First-principles data

r2SCAN+rVV10 gives the band of the skeletal bend at CH bonded to two C and Hf (mixed with the bend of CH bonded to two C and Hf; skeletal bend at Hf bonded to 11 C and O; the higher in wavenumber of 2 such; 4 modes per cell) at the reacting site after the step O-H* + HfCp2Me2 → O-Hf(C5H5)2Me* + CH4 on α-cristobalite SiO$_2$(101) with a single-silanol density of 4.9 nm⁻² (1.6 nm² surface cell) (remark: the product may have lower forms) a relative weight of the specified vibration in the band of 59 %.

TASK predicts that V_O near the interface of m-ZrO$_2$ (001) over amorphous SiO$_2$ (at a depth of 0.5 Å inside the monoclinic ZrO$_2$, measured from interface 2, bonded to 1 Si and 2 Zr) (remark: one site in one model; shallow levels aren't counted; a nearby site is lower; a lower state of another sort isn't counted) has a most stable charge state for E$_F$ at the valence band maximum of monoclinic ZrO$_2$ of 2 e and a lowest-energy charge state with E$_F$ at the CBM of monoclinic ZrO$_2$ of 0.00 e.

one-shot HSE06 on r2SCAN+rVV10 orbitals and geometries predicts that a free-standing ZrO$_2$ slab (parent phase: monoclinic P21/c, orientation: (001), cation layers: 6) (2×1, bare, 2 Nd for Zr and 1 O vacancy per cell (54 Å²), dopants in the cation layer just beneath the outermost one) (remark: not checked against measurements; includes a lasting rearrangement of the host) has a ΔE$_{sol}$ for host + hexagonal Nd$_2$O$_3$ → Nd-doped host + monoclinic ZrO$_2$ of -0.291 eV per Nd.

LAK ΔSCF on r2SCAN geometries gives the nearest metal to an H on metal at an O vacancy holding one H (charge +1) in amorphous In-Zn oxide (In:Zn = 1:1) (remark: not checked against measurements; a learned potential made the glass; some sites aren't minima in HSE06; some sites include a lasting rearrangement of the glass) a Zn 2p ΔBE spread (1σ over the 14 selected sites that are Zn) of 0.22 eV.

r2SCAN with half a core hole predicts that an O atom (neighbours Ga at 1.77 Å (which has 4 O), Ga at 1.85 Å (3 O), Zn at 2.20 Å (5 O); 3.14 Å from the defect) at an O vacancy (charge 0; the missing O was bonded to 2 Ga and 2 Zn; nearest metals Ga at 1.6 Å, Ga at 1.8 Å, Zn at 2.5 Å, Zn at 2.6 Å and Zn at 2.8 Å) in amorphous ternary oxide containing gallium and zinc in a mole ratio of 2 to 1 (remark: such values missed their lab check; a learned potential made the glass) has an oxygen K-edge absorption threshold shift ΔE relative to the same atom in the absence of the defect of -0.59 eV and a shift in the center of gravity of the O K-edge absorption relative to the same atom without the defect of 0.07 eV.

LC-ωPBE-D3(BJ)/SMD//B3LYP-D4 gives the wet-etch step in which aqueous HF$_2$⁻ breaks the Si-Sn bond of the SiGeSn cluster model SiH$_2$(OH)-SnH$_3$ (3 extra explicit H2O, [etchant] = 1 M, associative pathway) (remark: this method missed its lab check; the change with temperature is unreliable; rough, as its top isn't a saddle) a log10 of the pseudo-first-order Eyring rate constant per bond in s⁻¹ at 80 °C and 1 mol/L etchant of 4.0.

HSE06 + transition-state theory with a kT/h prefactor gives an N vacancy near the interface of pseudomorphic Al0.5Ga0.5N on GaN(0001) (1.6 Å into the GaN from interface 1, the Ga face, (0001), of GaN against Al0.5Ga0.5N, total charge +2, reaction: H in the N vacancy → the vacancy + H on a nearby anion) (remark: one path at one site in one model; not checked against measurements) a log10 of the ZPE-corrected forward rate constant in s⁻¹ at 125 °C of -16.8, a log10 of the ZPE-corrected forward rate constant in s⁻¹ at 400 °C of -4.5, a log10 of the ZPE-corrected reverse rate constant in s⁻¹ at 125 °C of 2.1 and a log10 of the ZPE-corrected reverse rate constant in s⁻¹ at 400 °C of 6.8.

r2SCAN meta-GGA predicts that a Zn atom (bonded to 4 O; 3.96 Å from the defect) at an O vacancy holding one H (charge -1; as H on metal; the missing O was bonded to 3 Ga; nearest metals Ga at 1.5 Å, Ga at 1.9 Å, Ga at 2.0 Å, Zn at 2.5 Å and Zn at 3.4 Å) in amorphous Ga-Zn oxide (Ga:Zn = 1:2) (remark: not checked against measurements; a learned potential made the glass; it may ionize in a larger cell; metals trap two of the electrons, and in HSE06 such forms are almost never as stable as charge +1; without the cell's charged background, about 0.2 eV higher per unit of positive charge; with the core hole its sign may differ) has an initial-state chemical shift of the Zn 1s binding energy from its mean in the defect-free film of 0.06 eV and an initial-state Zn 1s core-level binding energy shift relative to the same atom in the defect-free structure of 0.04 eV.

DFT-LDA predicts that (Ca, Ta):ZrO$_2$, antipolar orthorhombic Pbca, Ca/(all cations) = 6.25%, Ta/(all cations) = 12.5% (0 GPa, Zr$_{26}$Ta$_4$Ca$_2$O$_{64}$ quasirandom supercell, single configuration) (remark: not checked against measurements) has a shortest axis of the pseudocubic unit cell of 4.980 Å, a length of the middle pseudocubic axis of 5.030 Å and a longest edge of the pseudocubic cell of 5.206 Å.

r2SCAN meta-GGA gives an O atom (bonded to 4 In; 3.56 Å from the defect) at an O vacancy (charge +2; the missing O was bonded to 2 In and 1 Ga; nearest metals Ga at 2.0 Å, In at 2.0 Å, In at 2.5 Å, In at 3.4 Å and In at 3.4 Å) in amorphous ternary oxide containing indium and gallium in a mole ratio of 2 to 1 (remark: such values missed their lab check; a learned potential made the glass) a nuclear quadrupole coupling constant C_Q of ¹⁷O of -2.76 MHz and an asymmetry parameter of the nuclear quadrupole interaction of 0.86.

harmonic transition-state theory on optB88-vdW//rev-vdW-DF2 predicts that the Ir(111) surface reaction Ir(cyclo[CCH$_2$CH$_2$CHCHCH$_2$CH$_2$CH])* → Ir* + cyclo[CCH$_2$CH$_2$CHCHCH$_2$CH$_2$CH]* in the presence of 3.9 N per nm² (supercell area of 1.03 nm²) (remark: the same calculation in rev-vdW-DF2 missed its lab check on clean surfaces' barriers; a lower path may have been missed; DFT didn't follow the whole path; the saddle is mainly another motion than the bond's breaking) has a log10 of the forward rate constant in s⁻¹ at 200 °C of -16.9, a log10 of the forward rate constant in s⁻¹ at 300 °C of -11.5 and a log10 of the forward rate constant in s⁻¹ at 400 °C of -7.8.

LAK on r2SCAN geometries gives an O atom (bonded to 1 In, 1 Ga and 2 Zn; 2.87 Å from the defect) at an O vacancy (charge +2; the missing O was bonded to 2 In and 1 Ga; nearest metals Ga at 2.4 Å, In at 2.4 Å, In at 2.4 Å, Zn at 3.0 Å and In at 3.6 Å) in amorphous 1:2:1 indium-gallium-zinc oxide (remark: such values missed their lab check; a learned potential made the glass) a nuclear quadrupole coupling constant C_Q of ¹⁷O of 3.55 MHz.

HISS predicts that Cu on the Zr site (CuZr) in monoclinic zirconia (spin-polarized, total moment 1 μB at charge state 0 and 0 μB at charge state -1) (remark: the spin is unsure; a lower electronic state was found; the host also self-traps holes; such barriers missed their lab check, and real ones can be far lower) has a ΔE$_b$ for h⁺ capture (Marcus), initial charge state -1 of 0.00 eV.

DFT (PBEsol) gives the band of the symmetric B-Cl stretch of Cl bonded to B (mixed with the Si-B stretch of B bonded to two Cl and Si; the higher in wavenumber of 2 such; one mode per cell) at the reacting site after the step Si-H* + BCl3 → Si-BCl2* + HCl on (2×1)-reconstructed Si(100) surface with each dimer atom capped by a single H (1.2 nm² surface cell) (remark: the product may have lower forms) a harm. freq. of 851 cm-1.

TASK on r2SCAN geometries gives Zn2SnO4 (P4122) with Ce on 3.12% of the Zn sites (7.7×10²⁰ cm⁻³) (periodic array of neutral dopants, site beside 4 O, at the undoped r2SCAN lattice, no spin-orbit coupling) (remark: not checked against measurements; the relaxation didn't fully converge) a mean energy of the second-lowest majority-spin Ce f level in the conduction band (above the valence band edge) of 4.64 eV, a bottom of the second-lowest majority-spin Ce f level in the conduction band (above the valence band edge) of 4.37 eV, a top of the second-lowest majority-spin Ce f level in the conduction band (above the valence band edge) of 4.88 eV, a filling of the second-lowest majority-spin Ce f level in the conduction band of 0.0 % and a share on Ce of the second-lowest majority-spin Ce f level in the conduction band of 89 %.

transition-state theory with Eckart tunneling on CCSD(T)//ωB97X-D3(BJ) predicts that the oxidative addition reaction [Rh(acac)] + H$_2$S → [RhH(acac)(SH)] in the gas phase (acac: acetylacetonate) (remark: the same calculation in ωB97M-V missed its lab check on rates; in ωB97M-V at 300 °C it's limited by collisions, so only an upper bound; a ground state's spin is unsure; needs a change of spin, so may be far slower; overstated, as the saddle lies below the reactants; may be far slower at low pressure; its basis overbinds saddles with such heavy atoms, so the barrier is probably too low) has a log10(k$_∞$/cm³ molecule⁻¹ s⁻¹) at 100 °C on the singlet surface of -9.4, a log10(k$_∞$/cm³ molecule⁻¹ s⁻¹) at 200 °C on the singlet surface of -9.3, a log10(k$_∞$/cm³ molecule⁻¹ s⁻¹) at 300 °C on the singlet surface of -9.3 and a log10(k$_∞$/cm³ molecule⁻¹ s⁻¹) at 400 °C on the singlet surface of -9.3.